Formula & Symmetry & Method & Calculated smallest valence-to-conduction band separation at the same k-point [eV] & Calculated fundamental gap including spin–orbit effects [eV] & Calculated lowest direct energy gap with spin–orbit effects [eV] \\
\hline
Zn2(TeO3)Cl2 & Pccn & HSE06 & 5.11 & 5.00 & 5.04 \\